DFT results

## Rb2AsF5 (I4mm)
SCAN+rVV10 results
remark: doubtful
reciprocal of the direction-averaged inverse hole effective mass: 5.856 m_e

## PbPo (F-43m)
PBEsol results
remark: doubtful: the gap is so narrow that the bands may be inverted
reciprocal of the direction-averaged inverse hole effective mass: 0.333 m_e

## RaGa2H6 (R3m)
r2SCAN+SOC results
remark: doubtful
reciprocal of the direction-averaged inverse hole effective mass: 1.312 m_e

## RbSrSb (P4/nmm)
PBEsol results
remark: doubtful
reciprocal of the direction-averaged inverse hole effective mass: 0.880 m_e

## Rb2K2BeP2 (R-3m)
PBEsol results
reciprocal of the direction-averaged inverse hole effective mass: 1.732 m_e
G_VRH: 7.28 GPa
Hill-averaged Young's modulus: 19.25 GPa
elastic stiffness c11: 31.58 GPa
elastic stiffness c12: 11.36 GPa
elastic stiffness c13: 8.44 GPa

## Al5P3As2 (Imm2)
PBEsol+D3 results
reciprocal of the direction-averaged inverse hole effective mass: 0.332 m_e

## Li2BaP2 (I4/mmm)
r2SCAN results
reciprocal of the direction-averaged inverse hole effective mass: 0.500 m_e

## Ga2Se2S (Cm)
LDA results
remark: doubtful
reciprocal of the direction-averaged inverse hole effective mass: 0.703 m_e

## Mg2VI6 (P-31m)
rev-vdW-DF2 results
remark: doubtful
reciprocal of the direction-averaged inverse hole effective mass: 2.095 m_e

## AuPSeS (P1)
r2SCAN+D3(BJ) results
remark: doubtful
reciprocal of the direction-averaged inverse hole effective mass: 0.803 m_e

## Hf2PtNiGe2 (P-4m2)
LDA results
remark: doubtful: the gap is so narrow that the bands may be inverted
reciprocal of the direction-averaged inverse hole effective mass: 0.426 m_e

## CsRbAuI (F-43m)
OFR2 results
reciprocal of the direction-averaged inverse hole effective mass: 0.964 m_e

## Ge2CdS2Te (P3m1)
r2SCAN results
reciprocal of the direction-averaged inverse hole effective mass: 0.347 m_e
elastic stiffness c11: 82.22 GPa
elastic stiffness c12: 34.07 GPa
elastic stiffness c13: 10.68 GPa
elastic stiffness c33: 28.57 GPa

## CsNaCdS2 (P3m1)
HLE17 results
remark: doubtful
reciprocal of the direction-averaged inverse hole effective mass: 1.567 m_e

## Ba2GaSbO6 (Fm-3m)
TPSS results
remark: doubtful
reciprocal of the direction-averaged inverse hole effective mass: 0.988 m_e

## MgZn2S3 (P3m1)
rSCAN results
reciprocal of the direction-averaged inverse hole effective mass: 0.488 m_e

## In2AlGaS6 (P1)
r2SCAN results
remark: doubtful
reciprocal of the direction-averaged inverse hole effective mass: 1.085 m_e

## CsAsSTe (R3m)
r2SCAN results
remark: doubtful
reciprocal of the direction-averaged inverse hole effective mass: 0.523 m_e

## BeMg3S2Te2 (R3m)
AK13 results
reciprocal of the direction-averaged inverse hole effective mass: 0.620 m_e

## NaScRuH6 (F-43m)
TM results
reciprocal of the direction-averaged inverse hole effective mass: 5.572 m_e

## CsLiSO4 (F-43m)
PBEsol results
remark: doubtful
reciprocal of the direction-averaged inverse hole effective mass: 2.802 m_e

## Sr3ZnO4 (I-42m)
r2SCAN results
reciprocal of the direction-averaged inverse hole effective mass: 3.772 m_e

## Ba2SrCdS4 (Cmmm)
LDA results
remark: doubtful
reciprocal of the direction-averaged inverse hole effective mass: 0.455 m_e

## CsBa2O6At (R-3)
optB86b-vdW results
reciprocal of the direction-averaged inverse hole effective mass: 1.922 m_e